## amorphous SiO2 with 4.1×10¹⁴ OH/cm², reaction O-H* + Ru(tmm)(CO)3 → O-Ru(CO)3(tmm·H)* (Ru(tmm)(CO)3 = tricarbonyl(trimethylenemethane)ruthenium) at a full inhibitor layer of acetic acid (bound by AcOH + OH* → C2H3O2* + H2O; 3.4 per nm²), less one molecule per cell,, surface cell area 1.45 nm²
r2SCAN+rVV10 results
remark: one patch of a glass that a learned potential made; the slab has a lower form
Bader partial charge on the reacting O atom in the transition-state structure: -1.54 e
Bader partial charge on the reacting H atom in the transition-state structure: 0.24 e
Bader partial charge on the reacting Ru atom in the transition-state structure: 0.98 e
Bader partial charge on the reacting C atom in the transition-state structure: -0.19 e